First-principles data

H$_{2}$* on hfac-precovered Ir(211) (2.2 hfac/nm²), 1.82 nm² cell, hfac: hexafluoroacetylacetonate by rev-vdW-DF2 (remark: it may split as it lands) → q$_{Bader}$(ads) -0.01 e, work function shift upon adsorption -0.15 eV, ω$_{max}$ of the adsorbate (harmonic) 4146 cm⁻¹
C$_{2}$H$_{5}$-precovered Ru(0001) (4.9 C$_{2}$H$_{5}$ per nm²) with adsorbed RuOF$_{4}$, slab cell with a surface area of 1.02 nm² by rev-vdW-DF2 (remark: the layer has a lower arrangement that the search missed; the search may have missed a lower arrangement of the layer) → q$_{Bader}$(ads) -2.01 e, work function shift upon adsorption 1.23 eV, ω$_{max}$ of the adsorbate (harmonic) 547 cm⁻¹
CHCHCCHCH* on Rh(100) by rev-vdW-DF2 → q$_{Bader}$(ads) -0.57 e, change in work function due to adsorption of one adsorbate per 1.16 nm² -0.56 eV, ω$_{max}$ of the adsorbate (harmonic) 2987 cm⁻¹